Simulation summary

Calculations on tetragonal Mg3Cu2In [#123] with SG4 (remark: without LO-TO splitting) yield a highest zone-center phonon of 266 cm-1.